Simulation summary

We ran r²SCAN on a neutral Ga-on-Al antisite in PdGa4Al (space group I4/mcm) (24-atom cell) (remark: doubtful) and found that its DOS within ~0.4 eV of EF is 0.243 states/eV per atom.
When a cadmium dopant on a mercury site (9-fold site) in CsHg (space group P-1, triclinic) (1/16 substitution) is calculated with rev-vdW-DF2, the DOS within ~0.4 eV of EF is 0.726 states/eV per atom.
We ran HSE on the (110) surface of PtNi8 (space group I4/mmm) (10.6 Å film) (remark: doubtful: it includes the strain energy of another functional's geometry) and found that its γ_surf is 1.50 J/m2.
We ran PBEsol+SOC on Ba3FeO9Ta2 (space group P-3m1, trigonal) and found that its DOS within ~0.4 eV of EF is 0.199 states/eV per atom, its largest local magnetic moment (spin contribution) is 3.624 μ_B and its largest single-atom μ_orb (magnitude) is 0.115 μ_B.
We ran HSE on a (11-20)-oriented surface of BeHgS2 (space group R3m, rhombohedral) (9.3 Å thick layer) and found that its ⟨dNN⟩ is 2.168 Å, its extent of the slab's atomic coordinates along the surface normal is 8.314 Å and its minimum interatomic distance is 2.032 Å.
When a (101)-oriented surface of ordered Rb2S0.5Se0.5 (space group P4/mmm, tetragonal) (18.0 Å thick layer) is calculated with HISS, the theoretical direct band gap is 2.875 eV.
We ran vdW-DF2 on HfOZr (space group P3m1, trigonal) and found that its DOS within ~0.2 eV of EF is 0.265 states/eV per atom and its Fermi velocity averaged over the Fermi surface is 5.821 10⁵ m/s.
We ran GW (G0W0@r2SCAN) on AsCs2Te3 (space group P2_1/c, monoclinic) and found that its theoretical width of the largest electronic gap close to EF is 1.922 eV and its theoretical electronic gap between occupied and empty levels is 1.922 eV.